MgNi2P2 (I4/mmm), Pt substituting for Ni, 1 in 10 by PBEsol+DMFT => largest lasting moment of a d shell in the paramagnet 0.049 μB, largest instantaneous moment of a d shell 0.955 μB